First-principles data

Task: estimate the r2SCAN+rVV10 result for Rb2PtTe2 [Immm, #71].
Answer: E_form -0.94 eV atom⁻¹